Simulation summary

r2SCAN predicts that Fe6SiB2 [Immm, #71] has a net magnetic moment μ of 1.51 μB per atom.

HSE06 gives MnGe2O6 [P42/mnm, #136] a mean atomic volume of 9.2 Å3/atom.